Calculated properties

crystal & space group & case & theory & remark & result \\
\hline
alpha-quartz GeO$_2$ & No. 152 & H$_\text{i}$ center, μ$_{tot}$(q = 0) = 1 μB, μ$_{tot}$(q = -1) = 0 μB & DD-r2SCAN & one charge is never the lowest (negative U) & (1−/0) defect level above the top of the valence band 5.81 eV; (1−/0) defect level below the bottom of the conduction band 2.02 eV \\
cation–anion codoped Pca2₁ HfO$_2$ (Y on 3.12% of cation sites, F on 1.56% of anion sites) & - & zero pressure, one Hf$_{31}$YO$_{63}$F SQS & DFT (LDA) & - & mean static k value at fixed strain 20.9; κ along the long axis a (static, fixed strain) 18.8; ε$_b$ at fixed strain (static) 23.0; κ along the polar axis c (static, fixed strain) 20.9 \\
bixbyite Sc$_2$O$_3$ & - & Zr$_\text{i}$ center, in the lowest-energy configuration along its migration path & DFT-r2SCAN & not checked against measurements & lowest principal value of the elastic dipole tensor for q = +4, E$_F$ = E$_{VBM}$ (positive = expansive) 17.3 eV; elastic dipole tensor, middle principal component, q = +4, E$_F$ at VBM, positive if the defect expands the lattice 18.5 eV; maximum eigenvalue of the elastic dipole tensor P$_{ij}$ for q = +4 and E$_F$ = E$_{VBM}$ (positive = expansive) 21.5 eV \\
Nb & Im-3m & interstitial F, most stable site, F next to 6 Nb & DFT-r2SCAN & - & smallest ħω of the three localized F modes in a rigid host lattice 25 meV; energy quantum of the second-highest of the three localised fluorine vibrations with the host held fixed 25 meV; energy of the highest of the three local vibrational modes of F in a frozen host lattice 65 meV \\
beta-Ga2O3 & C2/m & W on Ga's site, charge 0, spin 3/2, on the Ga site with 6 O at a mean 2.00 Å, about Cs symmetry, nucleus: Ga with 4 O at 1.83 to 1.87 Å, 3.43 Å from the atom with the most spin, mean of 2 alike & PBEsol on HSE06 geometries & - & e²qQ/h for ⁶⁹Ga 15.6 MHz; N↑ − N↓ in the atom's Voronoi cell 0.005 electrons \\
the reaction Rh(CH2CHCH2)* → Rh* + CH2CHCH2* on Al/Rh-terminated RhAl(110) precovered with 3.0 Cl per nm² & - & 1.01 nm² cell & harmonic transition-state theory on RPBE//rev-vdW-DF2 & the layer rearranges into a higher form than its reference, and a lower one may exist; DFT didn't follow the whole path & log10 of the forward rate coefficient in s⁻¹ at 200 °C 0.5; log10 of the forward rate coefficient in s⁻¹ at 300 °C 2.6; log10 of the forward rate coefficient in s⁻¹ at 400 °C 4.2 \\
amorphous SiO2 with 2.1 OSiMe3 and 2.1 OH per nm² & - & C atom (in CO; bonded to O, and to C and Si of the surface) of reacted CO (turned into C2H3O (with CH3 from the slab, on Si)), coverage 0.69 per nm² & PBEsol ΔSCF on r2SCAN+rVV10 geometries & its lab check passed, but had no case like this; one small patch, and a learned potential made the glass; the surface is metastable, as it has a lower form; other products may be lower; less sure, as electrons probably drifted into a level that the hole pulls down & C 1s binding energy (referenced to the vacuum level of the adsorbate-free surface, calibrated to one measured line) 291.58 eV \\
W & Pm-3n & dissolved Sn & RPBE on r2SCAN geometries & the same calculation in r2SCAN missed its lab check on differences between solutes & activation energy for vacancy-mediated diffusion at equilibrium, referenced to the most stable site 5.85 eV \\